Computed values

HSE06 predicts that In1 N4 Sc1 Y2 (P4/mmm) (+3% isotropic strain within the (001) plane) has a theoretical VBM–CBM gap of 0.46 eV.
HSE06 predicts that Ag1 Pd3 Ti2 (P4mm) has a theoretical VBM–CBM gap of 0.00 eV.
HSE06 gives Au1 Bi1 O6 Sr2 (C2/m) a theoretical VBM–CBM gap of 2.95 eV.
optB86b-vdW predicts that Ba1 Cl2 O4 Sb2 Sr1 (Amm2) has a theoretical VBM–CBM gap of 3.06 eV.